Calculated properties

Calculations on GeHf2O6 in C222 with HSE06@PBE yield a theoretical band gap of 6.1 eV. With HSE, we obtain for a sheet of WMoS4 a theoretical band gap of 2.2 eV. Calculations on K3TaNb2O9 in Amm2, orthorhombic with r²SCAN yield a theoretical band gap of 2.4 eV. With HSE, we obtain for KScSiO4 in P63, hexagonal (at the lattice parameters of KAlSiO4) a theoretical band gap of 6.1 eV. Calculations on TaMo in Pm-3m (+0.5% biaxial strain in the (111) plane) with vdW-DF-cx yield a theoretical band gap of 0.0 eV. Calculations on Co5Ge2Si3 in P4/mmm, tetragonal with DFT-LDA yield a theoretical band gap of 0.0 eV. Calculations on SrFeO2 in P4/mmm, tetragonal (opposite spins on successive (110) layers) with DFT-LDA yield a theoretical band gap of 0.0 eV. Calculations on Hf3TiN4 in Pmm2, orthorhombic with r²SCAN yield a theoretical band gap of 0.0 eV.